Si [Fd-3m], interstitial Ta at the perfect screw dislocation, Burgers vector 1/2⟨110⟩, line along ⟨110⟩, core structure: glide set, reconstructed with a double period, one defect per 15.4 Å of line / r²SCAN / shortest interatomic distance from Ta in the bulk crystal (charge state 0): 2.45 Å / q_Löwdin(Ta), bulk, defect charge 0: 0.03 e / Hirshfeld magnetic moment of Ta in the bulk in charge state 0: 0.33 μ_B / V_rel in bulk (charge state 0): 6.5 Å^3